First-principles data

r2SCAN+rVV10 + harmonic transition-state theory on rescaled r2SCAN geometries and vibrations predicts that Pᵢ migration in zirconium disilicide (ZrSi₂) (space group Cmcm) (P replacing Si at rest, the Si atom expelled, D along [010] (slowest direction)) (remark: not checked against measurements; one saddle of the network is mostly a move of host atoms, with an assumed prefactor; a lower path may have been missed; most of the impurity would be trapped at vacancies, so a measured diffusivity would be lower) has a common logarithm of the diffusion constant in m² s⁻¹ at 100 °C of -43.5, a common logarithm of the diffusion constant in m² s⁻¹ at 400 °C of -27.2, a common logarithm of the diffusion constant in m² s⁻¹ at 800 °C of -19.6, a diffusion E_a (local Arrhenius slope, 400 °C) of 2.71 eV and a log10 of the diffusion pre-exponential factor D_0 (m²/s) at 400 °C of -6.9.
RPBE + harmonic transition-state theory predicts that Pᵢ migration in nickel (Ni) (space group Fm3̄m) (ferromagnetically ordered) (remark: not checked against measurements; most of the impurity would be trapped at vacancies, so a measured diffusivity would be lower) has a common logarithm of the diffusion constant in m² s⁻¹ at 100 °C of -19.4, a common logarithm of the diffusion constant in m² s⁻¹ at 400 °C of -13.2, a common logarithm of the diffusion constant in m² s⁻¹ at 800 °C of -10.4, a diffusion E_a (local Arrhenius slope, 400 °C) of 1.03 eV and a log10 of the diffusion pre-exponential factor D_0 (m²/s) at 400 °C of -5.5.
RPBE + harmonic transition-state theory on rescaled r2SCAN geometries and vibrations predicts that one additional F atom incorporated in an amorphous TiN matrix (averaged over cells, tunneling neglected) (remark: not checked against measurements; the glass itself settled at a site, which makes this unsure; a most stable site has a host atom moved to another place, and a lower one may have been missed; a cell of the glass isn't fully settled; the settled glass's own saddles weren't calculated, which makes the barrier unsure; for H in metallic glasses such barriers are mostly above the measured ones; a learned potential made the glass; may be off by several orders of magnitude) has a decadic logarithm of the 25 °C diffusion constant in m²/s of -62.7, a decadic logarithm of the 100 °C diffusion constant in m²/s of -51.5 and a decadic logarithm of the 400 °C diffusion constant in m²/s of -31.6.
r2SCAN + harmonic transition-state theory gives Clᵢ migration in titanium diboride (TiB₂) (space group P6/mmm) (slowest axis ∥ [001]) (remark: not checked against measurements; the barrier for three-dimensional diffusion is at rougher settings; one hop wasn't confirmed by a DFT saddle, so a barrier may be higher; most of the impurity would be trapped at vacancies, so a measured diffusivity would be lower) a common logarithm of the diffusion constant in m² s⁻¹ at 100 °C of -35.0, a common logarithm of the diffusion constant in m² s⁻¹ at 400 °C of -22.1, a common logarithm of the diffusion constant in m² s⁻¹ at 800 °C of -16.2, a diffusion E_a (local Arrhenius slope, 400 °C) of 2.14 eV and a log10 of the diffusion pre-exponential factor D_0 (m²/s) at 400 °C of -6.1.
RPBE + harmonic transition-state theory on rescaled r2SCAN geometries and vibrations predicts that B migration by the interstitial mechanism in NbSi2 (space group P6222) (in the fastest direction, within the (001) plane) (remark: not checked against measurements) has a common logarithm of the diffusion constant in m² s⁻¹ at 100 °C of -33.2, a common logarithm of the diffusion constant in m² s⁻¹ at 400 °C of -20.9, a common logarithm of the diffusion constant in m² s⁻¹ at 800 °C of -15.2, a diffusion E_a (local Arrhenius slope, 400 °C) of 2.04 eV and a log10 of the diffusion pre-exponential factor D_0 (m²/s) at 400 °C of -5.7.
r2SCAN + harmonic transition-state theory predicts that Heᵢ migration in rhodium aluminide (RhAl) (space group Pm3̄m) (remark: not checked against measurements; most of the impurity would be trapped at vacancies, so a measured diffusivity would be lower) has a common logarithm of the diffusion constant in m² s⁻¹ at 100 °C of -12.3, a common logarithm of the diffusion constant in m² s⁻¹ at 400 °C of -9.6, a common logarithm of the diffusion constant in m² s⁻¹ at 800 °C of -8.3, a diffusion E_a (local Arrhenius slope, 400 °C) of 0.46 eV and a log10 of the diffusion pre-exponential factor D_0 (m²/s) at 400 °C of -6.1.
RPBE + harmonic transition-state theory on rescaled r2SCAN geometries and vibrations gives an extra O atom in amorphous Ta4N5 (mean over cells, no tunneling) (remark: not checked against measurements; a most stable site has a host atom moved to another place, and a lower one may have been missed; a lower path may have been missed; for H in metallic glasses such barriers are mostly above the measured ones; a learned potential made the glass; may be off by several orders of magnitude) a decadic logarithm of the 25 °C diffusion constant in m²/s of -61.6, a decadic logarithm of the 100 °C diffusion constant in m²/s of -50.5 and a decadic logarithm of the 400 °C diffusion constant in m²/s of -31.0.
PBEsol + harmonic transition-state theory on rescaled RPBE geometries and vibrations gives Arᵢ migration in cobalt (Co) (space group Fm3̄m) (ferromagnetically ordered) (remark: not checked against measurements; the small cell strains the interstitial, raising its energy; the small cell strains the saddle, raising its energy; most of the impurity would be trapped at vacancies, so a measured diffusivity would be lower) a common logarithm of the diffusion constant in m² s⁻¹ at 100 °C of -11.4, a common logarithm of the diffusion constant in m² s⁻¹ at 400 °C of -9.1, a common logarithm of the diffusion constant in m² s⁻¹ at 800 °C of -8.2, a diffusion E_a (local Arrhenius slope, 400 °C) of 0.38 eV and a log10 of the diffusion pre-exponential factor D_0 (m²/s) at 400 °C of -6.2.